Simulation summary

crystal	space group	case	theory	remark	result
triclinic Ge2 Nb2 Si4 Ta1	No. 1	-	WC	-	ΔHf -0.51 eV atom⁻¹
tetragonal Cs2 F4 V1	No. 139	(100) facet, film thickness 8.5 Å	HSE	not the ground state	electron affinity 0.68 eV